Calculated properties

PBE0-D3(BJ) gives gaseous Mg(acac)2(SMe2) (acac: acetylacetonato) a dipole moment of 1.92 D, a HOMO energy of -6.30 eV, a calculated HOMO-LUMO gap of 5.35 eV, a zero-point energy of 796.8 kJ/mol, a standard entropy at 298 K of 683 J/(mol K) and a harmonic wavenumber of the strongest infrared band of 1661 cm-1.

scalar-relativistic r²SCAN gives an isolated pair of neutral Ne and Re atoms (lowest electronic state found, positive if the Re end is positive) a dipole moment (0.6 Å apart) of -0.27 D, a dipole moment (0.7 Å apart) of -1.86 D, a dipole moment (0.8 Å apart) of -1.93 D, a dipole moment (0.9 Å apart) of -2.27 D, a dipole moment (1 Å apart) of -3.46 D and a dipole moment (1.1 Å apart) of -3.46 D.

ωB97M-V without VV10//ωB97X-D3(BJ) predicts that gaseous CHCl=CHCl (name: (Z)-1,2-dichloroethylene) has a dipole moment of 1.84 D and a mean static electronic polarizability of 8.13 Å³.

scalar-relativistic r²SCAN gives the B–Nb pair (neutral atoms, isolated) (lowest electronic state found, positive when Nb carries the partial positive charge) a dipole moment (0.125 Å apart) of 0.88 D, a dipole moment (0.15 Å apart) of 0.80 D, a dipole moment (0.2 Å apart) of 0.79 D, a dipole moment (0.25 Å apart) of 0.88 D, a dipole moment (0.3 Å apart) of 1.12 D and a dipole moment (0.35 Å apart) of 1.03 D.

scalar-relativistic r²SCAN gives an isolated pair of neutral He and La atoms (lowest electronic state found, positive if the La end is positive) a dipole moment (1.4 Å apart) of 1.24 D, a dipole moment (1.5 Å apart) of 0.93 D, a dipole moment (1.6 Å apart) of 0.65 D, a dipole moment (1.8 Å apart) of 0.13 D, a dipole moment (2 Å apart) of -0.26 D and a dipole moment (2.2 Å apart) of -0.52 D.

PBE0-D3(BJ) gives gaseous BH a dipole moment of 1.41 D, a HOMO energy of -6.81 eV, a calculated HOMO-LUMO gap of 4.51 eV, a zero-point energy of 14.1 kJ/mol, a standard entropy at 298 K of 172 J/(mol K) and a harmonic wavenumber of the strongest infrared band of 2352 cm-1.

ωB97M-V without VV10//ωB97X-D3(BJ) gives gaseous MgF2 (name: magnesium difluoride) a dipole moment of 0.00 D.

ωB97M-V without VV10//ωB97X-D3(BJ) gives gaseous Ir(SiH3)(CO)4 (name: tetracarbonyl(silyl)iridium) a dipole moment of 1.40 D.

ωB97M-V without VV10//ωB97X-D3(BJ) predicts that gaseous GaCpCl2 (name: dichloro(cyclopentadienyl)gallium) has a dipole moment of 2.82 D.

ωB97M-V without VV10//ωB97X-D3(BJ) predicts that gaseous SiFBr2 (name: dibromofluorosilyl radical) has a dipole moment of 0.84 D.

scalar-relativistic r²SCAN gives the He–Sb pair (neutral atoms, isolated) (lowest electronic state found, positive when Sb carries the partial positive charge) a dipole moment (0.1 Å apart) of -0.19 D, a dipole moment (0.125 Å apart) of -0.22 D, a dipole moment (0.15 Å apart) of -0.23 D, a dipole moment (0.2 Å apart) of -0.20 D, a dipole moment (0.25 Å apart) of -0.23 D and a dipole moment (0.3 Å apart) of -0.28 D.

ωB97M-V without VV10//ωB97X-D3(BJ) predicts that gaseous InS (name: indium monosulfide) has a dipole moment of 4.34 D.

PBE0-D3(BJ) predicts that gaseous TeCl(NHtBu) has a dipole moment of 2.93 D, a HOMO energy of -6.19 eV, a calculated HOMO-LUMO gap of 4.36 eV, a zero-point energy of 365.9 kJ/mol, a standard entropy at 298 K of 418 J/(mol K) and a harmonic wavenumber of the strongest infrared band of 527 cm-1.

scalar-relativistic r²SCAN predicts that the Ca–Ba pair (neutral atoms, isolated) (lowest electronic state found, positive when Ba carries the partial positive charge) has a dipole moment (0.7 Å apart) of -2.17 D, a dipole moment (0.8 Å apart) of -0.36 D, a dipole moment (0.9 Å apart) of 1.04 D, a dipole moment (1 Å apart) of 2.69 D, a dipole moment (1.1 Å apart) of 2.55 D and a dipole moment (1.2 Å apart) of 1.69 D.

scalar-relativistic r²SCAN predicts that the Ca–Sc pair (neutral atoms, isolated) (lowest electronic state found, positive when Sc carries the partial positive charge) has a dipole moment (1.1 Å apart) of 0.23 D, a dipole moment (1.2 Å apart) of 0.14 D, a dipole moment (1.3 Å apart) of -0.07 D, a dipole moment (1.4 Å apart) of -0.32 D, a dipole moment (1.5 Å apart) of -0.58 D and a dipole moment (1.6 Å apart) of -0.82 D.

scalar-relativistic r²SCAN predicts that the C–Zr pair (neutral atoms, isolated) (lowest electronic state found, positive when Zr carries the partial positive charge) has a dipole moment (0.125 Å apart) of 0.89 D, a dipole moment (0.15 Å apart) of 0.76 D, a dipole moment (0.2 Å apart) of 0.71 D, a dipole moment (0.25 Å apart) of 0.60 D, a dipole moment (0.3 Å apart) of 0.31 D and a dipole moment (0.35 Å apart) of 0.30 D.